According to rVV10, GeBi2Te4 [R-3m, rhombohedral] (+1.5% axial strain in the [1-100] direction) has a theoretical minimum direct energy gap of 0.450 eV. In the lab, unstrained GeBi2Te4 (R-3m) shows a band gap of 0.18 eV.
According to MGGAC, ordered Zn0.5Cd0.25Hg0.25S0.75Se0.25 [Pm, monoclinic] (biaxially strained by +2.4% in the (001) plane) has a theoretical minimum direct energy gap of 1.597 eV.
At the HSE06 level, ordered Cd0.25Hg0.25Zn0.5S [Cm, monoclinic] (+1.5% axial strain in the [010] direction) shows a theoretical minimum direct energy gap of 2.062 eV.
According to evGW0@r2SCAN, SiGe [Imm2] (-2.4% biaxial strain in the (001) plane, other dimensions held) has a theoretical minimum direct energy gap of 0.919 eV.